Calculated properties

According to DFT (r2SCAN), SbTc (P6₃/mmc) has a bulk modulus of 159 GPa.
At the r2SCAN+U level, F₈Ni₃ (P2) shows a largest atomic moment of 1.71 μB, a magnetisation of 0.00 T and a lead of parallel spins over the best other order of -3 meV per magnetic atom.
At the DFT (PBE) level, BeCdS₅Zn₃ (P1) shows a volume of 19.9 Å³ per atom.
At the hybrid DFT (HSE06) level, Li2YBiI6 (P21/m) shows a calculated least direct gap of 1.66 eV.
According to DFT (r2SCAN), B₂CRh₂Y (I4/mmm) (no spin) has a formation energy of -0.67 eV per atom.
According to r2SCAN+rVV10, BaLu₂S₄ (Amm2) has a magnetic moment of 0.00 μB per atom.
According to DFT (r2SCAN), MnH2 (I4/mmm) has a states at Fermi level of 0.178 per eV per atom.
At the DFT (r2SCAN) level, Nb₂PdTa₂ (Fmmm) shows a density of 12.54 g/cm³, a cohesive energy of 6.71 eV/atom and a states at Fermi level of 1.13 per eV per atom.
According to r2SCAN+rVV10, Ag₂C₆Se₅Sr₄ (P1̄) has a bulk modulus of 68 GPa.
According to DFT (r2SCAN), OsV₆W (P4/mmm) has a magnetic moment of 0.00 μB per atom.
According to DFT (r2SCAN), Al₂Gd₂Mg (P4/mbm) has a shear modulus of 32 GPa and a Young's modulus of 81 GPa.
According to r2SCANh, Bi₂BrO₄Tl (P4/mmm) has a calculated least direct gap of 3.10 eV, a density of 9.18 g/cm³ and an energy above competing phases of -1 meV/atom.